DFT results

formula  case  functional  remark  result
interstitial H at the coincidence interface of tetragonal MoSi2(110) with O-terminated α-quartz SiO2(0001)  area per solute 1.59 nm², supercell with 9:7 surface cells, rotation angle 19°, in-plane strains in SiO₂ of 4.4% and 4%  r2SCAN  not checked against measurements; an idealized interface, with no sites tried inside the SiO2; the partner has distorted; the conductor would break within itself first; the fracture surfaces are metastable; the bare oxygen-rich face may have a lower form  E_seg,FS (interstitial site in bulk MoSi₂, solute on the MoSi₂ fracture surface, negative if favourable) -1.90 eV
B interstitial at the tetragonal-MoSi₂(110)/Ti(0001) CSL interface  solute coverage 1 atom per 0.71 nm², 4:9 coincidence cell, 0.1° rotation, Ti strained 2.8% and 2.5%  r2SCAN  not checked against measurements; an idealized interface, with no sites tried inside the Ti; a lower, rearranged form isn't counted; the conductor would break within itself first  free-surface segregation energy from an interstitial site in bulk MoSi2 (negative if bound) (solute on the Ti fracture surface) -2.53 eV